{"compound": "PtTi", "space_group": "Pnma", "method": "r²SCAN", "stiffness matrix element C11 [GPa]": 182, "stiffness matrix element C12 [GPa]": 162, "stiffness matrix element C13 [GPa]": 158, "stiffness matrix element C22 [GPa]": 323, "stiffness matrix element C23 [GPa]": 170, "stiffness matrix element C33 [GPa]": 283}